compound	symmetry	system	theory	remark	result
hydroxylated bixbyite In2O3(111) substrate with 3.4 × 10¹⁴ bridging OH groups/cm²	-	C atom (in C6H18N3Sn; bonded to 3 H and N; one of 6 alike) of the adsorbed product of the step O-H* + Sn(NMe2)4 → O-Sn(NMe2)3* + HNMe2, surface coverage 0.56 nm⁻²	PBEsol ΔSCF on r2SCAN+rVV10 geometries	not checked against measurements; the product may have lower forms	C 1s CLS w.r.t. C coordinated to 3 H and 1 N in a free Sn(NMe2)4 molecule -0.96 eV
reaction TiCp2* + H* → Ti(Cp)* + CpH* on Si-terminated C49-TiSi2(021) (axes a < c < b)	-	-	optB88-vdW//rev-vdW-DF2	this method puts whole depositions too far uphill; the surface itself rearranges	surface reaction energy ΔE, each adsorbate in its own cell -0.60 eV
tetragonal NbAl3	No. 139	Sc diffusing by the vacancy mechanism, Al-site species + V_Al pair, chemical-potential range cut off by elemental precipitation or spontaneous vacancies, stability against other compounds not imposed	RPBE on r2SCAN geometries	the same calculation in r2SCAN missed its lab check; diffusion in real samples may be far faster	activation energy of diffusion with equilibrium vacancies, Nb-rich 2.63 eV; activation energy of diffusion with equilibrium vacancies, Al-rich 3.19 eV
amorphous ZrO2 on amorphous Al2O3	-	O atom (bonded to 3 Zr at 1.99 to 2.12 Å; 2.6 Å from the defect's centre; 1.5 Å into the amorphous ZrO2 from the interface) at an O vacancy (charge +2; 1.9 Å into the amorphous ZrO2 from the interface) in a stack	HSE06 ΔSCF	atoms' shifts narrowly missed their lab check; one small model of the interface; includes a wider rearrangement of the stack; atoms move off their sites; the defect has rebonded away from its first site	O 1s binding energy shift relative to the average inside the defect-free amorphous ZrO2 0.68 eV